crystal; symmetry; method; strongest infrared line [cm-1]; strongest infrared line's intensity [km/mol]; total infrared intensity [km/mol]; highest polar longitudinal frequency [cm-1]
Au2In2Se3S; C2; r²SCAN+rVV10 and r²SCAN; 307; 234; 1223; 343
rhombohedral platinum disulphide; R-3m, rhombohedral; r²SCAN+rVV10 and r²SCAN; 315; 331; 355; 338